Simulation summary

orthorhombic TaNi2TeSe [No. 62] | r²SCAN+rVV10 | average Ni Bader charge: -0.38 e | average Ta Bader charge: 1.51 e | average Te Bader charge: -0.09 e | average Se Bader charge: -0.67 e
monoclinic BaSrNi [No. 11] | r²SCAN+rVV10 | ⟨V_Bader⟩(Ba): 47.5 Å^3 | ⟨V_Bader⟩(Sr): 46.2 Å^3 | ⟨V_Bader⟩(Ni): 30.9 Å^3
AuSn3Sb2 [Immm] | r²SCAN+rVV10 | σ_abs/V for a small spherical nanoparticle in water at λ = 400–700 nm: 6.8 μm²/μm³ | σ_abs/V for a small spherical nanoparticle in water at λ = 700–1350 nm: 1.5 μm²/μm³
Ru2IrGa3 [P4/mmm] | DFT-r2SCAN | Drude plasma frequency: 6.45 eV | RMS Fermi velocity: 5.98 ×10⁵ m/s | ρλ: 8.77 ×10⁻¹⁶ Ω m² | minimum plasma frequency: 5.83 eV | maximum plasma frequency: 6.74 eV | resistivity scaling figure of merit ρλ for the best axis: 7.90 ×10⁻¹⁶ Ω m²
tetragonal La2CuIn7 [No. 99] | DFT-r2SCAN | bandwidth of hyperbolic dispersion: 0.00 eV | average imaginary part of the interband relative permittivity (800–2500 nm): 50
monoclinic C4H14Br2N2NiO6 [No. 14] | DFT-HSE06 | calculated minimum direct band gap: 5.95 eV
monoclinic SnV2O6 [No. 12] | DFT-HSE06 | calculated bandgap energy: 1.60 eV
orthorhombic LiLa2ScS5 [No. 36] | r²SCAN+SOC | spin splitting ΔE_VB: 0.00 meV | linear-in-k valence-band spin-splitting parameter: 0.15 eV Å | conduction-band spin splitting: 0.00 meV